DFT results

Crystal & Case & Theory & Remark & Result \\
\hline
a-InGaZnO₄ cooled at a rate of 3 × 10¹² K/s & O atom (bonded to 2 In and 1 Zn; to 2 In, 1 Ga and 1 Zn without the defect; 2.65 Å from the defect) at an O vacancy (charge 0; the missing O was bonded to 2 In, 1 Ga and 1 Zn; nearest metals Zn at 1.5 Å, In at 1.9 Å, Ga at 2.1 Å, In at 3.0 Å and Ga at 3.6 Å) & HSE06 on r²SCAN geometries & such values missed their lab check; a learned potential made the glass; includes a lasting rearrangement of the glass; the sign means little, as η is near 1 & ¹⁷O quadrupole coupling constant (C_Q) -3.16 MHz \\
amorphous SiO₂ with a methylated surface, used as a model of SiOCH, having 2.8 Si-CH₃ and 1.4 OH per square nanometer & reaction O-H* + Mo(NtBu)2(NMe2)2 → O-Mo(NtBu)2(NMe2)* + HNMe2 (Mo(NtBu)2(NMe2)2 = bis(tert-butylimido)bis(dimethylamido)molybdenum), lateral cell area: 1.45 nm² & HSE06-D3(BJ)//r²SCAN+rVV10 & not checked against measurements; one patch of a glass that a learned potential made; the slab may have a lower form & energy change of reaction from isolated reactants to adsorbed products -1.86 eV; ΔE_r for non-interacting reactants going to non-interacting products -1.11 eV; energy of desorption of the volatile product 0.75 eV \\
reaction Co(CO)* → Co* + CO* on Co/Si-terminated CoSi(100) precovered with 13.7 Si per nm² & simulation cell of 1.17 nm² in the surface plane & rev-vdW-DF2 & this method missed its lab check on clean surfaces' barriers; the barrier may be too high, as the path starts above the reactants' lowest state; the saddle has no imaginary mode on a rigid slab & E_TS − E_IS, with the adsorbed reactant as initial state 1.52 eV \\
monoclinic HfO₂ & point defect Coᵢ, total magnetization (μB): 0 for q = -1, 1 for q = -2 & HISS & a lower electronic state was found; one charge is never the lowest (negative U); one vibration describes it poorly; from an extrapolated curve; such values missed their lab check & Huang-Rhys parameter for charge state -2, from the relaxed geometry of charge state -1 36 \\
hafnon (HfSiO₄) & interstitial Cu diffusion, path: the lowest for long-range travel along one line, charge +2 & r²SCAN & the supercell may bias an open shell's anisotropy; not checked against measurements & minimum eigenvalue of ΔP_ij = P_ij(saddle) − ⟨P_ij(ground state)⟩, averaged over orientations, P being the elastic dipole tensor (positive for expansion) -0.8 eV; intermediate principal value of the saddle-point elastic dipole tensor relative to the orientation-averaged ground state (positive = expansive) 1.6 eV; largest principal value of the saddle-point elastic dipole tensor relative to the orientationally averaged ground-state dipole tensor (positive for lattice expansion) 1.8 eV \\
dissociation of adsorbed CH₃CH₂CH into adsorbed CH₃CH₂C and H on Ir(211) & - & harmonic transition-state theory on rev-vdW-DF2 & this method missed its lab check on barriers & log₁₀ of the forward rate constant k_f (s⁻¹) at 200 °C 10.9; log₁₀ of the forward rate constant k_f (s⁻¹) at 300 °C 11.4; log₁₀ of the forward rate constant k_f (s⁻¹) at 400 °C 11.6; log10 of the reverse rate constant in s⁻¹ at 300 °C, per site at unit coverages 5.5 \\
reaction Ru(EtCp)2* → Ru(EtCp)* + (EtCp)* on Ru(0001) precovered with 7.5 O per nm² & simulation cell of 1.59 nm² in the surface plane & optB88-vdW//rev-vdW-DF2 & the same calculation in rev-vdW-DF2 missed its lab check on clean surfaces' barriers; the clean surface's value is doubtful; DFT didn't follow the whole path & change in transition-state energy from the clean surface, with both energies relative to the gas -0.01 eV \\
free-standing 2H-MoTe₂ monolayer containing W_Mo beside V_Te & - & rev-vdW-DF2 & a lower bound, as the guest's own compounds aren't counted; not checked against measurements & formation energy of the neutral defect under Mo-rich conditions, with μ_W referenced to bcc W 2.67 eV; formation energy of the neutral defect under Te-rich conditions, with μ_W referenced to bcc W 2.41 eV \\